[r2SCAN's bands fitted to HSE06's (with spin-orbit coupling)] rhombohedral ordered Hg0.5Zn0.5Se0.5S0.5 (R3m): band gap of the bands used, in HSE06 with spin-orbit coupling = 1.23 eV
[GGA-PBEsol] rhombohedral Co-Be-Ga compound CoBe8Ga (R3m): bulk modulus = 134 GPa
[Boltzmann equation in PET-MAD, on a structure that the potential relaxed and DFT didn't] monoclinic vanadium pentoxide (V2O5) (P21/m), temperature: 300: free path beyond which half of the heat is carried at 300 K by the Boltzmann equation in a learned potential = 7.4 nm
[r2SCAN, quasi-harmonic to first order] DyMg (Pm-3m): mean linear thermal expansion at 300 K by r2SCAN = 12.6 10⁻⁶/K, mean linear thermal expansion from 300 to 1000 K by r2SCAN = 13.2 10⁻⁶/K, mean Grüneisen parameter at 300 K by r2SCAN = 1.08, thermal pressure coefficient at 300 K by r2SCAN = 1.62 MPa/K
[r²SCAN] monoclinic PtVB5As2P4O26 (P2), temperature: 300: lattice thermal conductivity along c at 300 K by the Boltzmann equation in r2SCAN = 14.22 W/(m K)
[r²SCAN] cubic Dy6TmS8 (dysprosium thulium sulfide) (Fm-3m): density = 7.02 g/cm³, energy above competing phases = -6 meV/atom, states at Fermi level = 0.29 per eV per atom
[HSE] PtP2S6 (C2): theoretical band gap = 1.91 eV
[r2SCAN+rVV10] tetragonal TlPb4LaSe6 (thallium lead lanthanum selenide) (I41/amd): net magnetic moment = 0.00 μB per atom
[r2SCAN+rVV10] Bi3SbSe3 (P21/m): density = 7.31 g/cm³, energy above competing phases = 80 meV/atom, cohesive energy = 2.89 eV/atom
[r²SCAN] hexagonal Zn3BeS4 (zinc beryllium sulfide) (P63mc): density = 3.80 g/cm³, energy above competing phases = 17 meV/atom, cohesive energy = 3.53 eV/atom
[r²SCAN] monoclinic B22P4S3 (C2/m): volume = 10.0 Å³ per atom
[the Boltzmann equation for a metal (on r2SCAN's electron-phonon coupling, with PBEsol's spin-orbit correction)] trigonal K5Li2Sr2Te3 (potassium lithium strontium telluride) (P-3m1), spin-orbit: if heavy: phonon-limited resistivity at 300 K in r2SCAN, with any correction for spin-orbit coupling = 20.53 μΩ cm, phonon-limited resistivity at 300 K along the best direction in r2SCAN, with any correction for spin-orbit coupling = 13.99 μΩ cm, ratio of the highest to the lowest resistivity by direction in r2SCAN, with any correction for spin-orbit coupling = 22.81, mean free path of electrons at 300 K in r2SCAN, with any correction for spin-orbit coupling = 24.1 nm, Drude lifetime of the electrons at 300 K in r2SCAN, with any correction for spin-orbit coupling = 39.8 fs, resistivity at 300 K of a square wire 8 nm wide in r2SCAN, with any correction for spin-orbit coupling = 36.1 μΩ cm
[r2SCAN+D4, an upper bound] monoclinic Nb3SI7 (C2/m): depth of the polar well = 0.0 meV per atom, barrier to reversing the polarisation = 0.0 meV per atom
[r2SCAN's bands fitted to HSE06's (with spin-orbit coupling)] tetragonal scheelite BiVO4 (I41/a), temperature: 900, bands: hse06, carriers: electrons, doping: 19: band gap of the bands used, in HSE06 with spin-orbit coupling = 3.09 eV
[r²SCAN] tetragonal Mn2B2H(001) slab (I41/amd): surface energy = 1.41 J/m²
[r²SCAN] hexagonal Fe-Zn compound FeZn3 (P63/mmc): formation energy = 0.03 eV per atom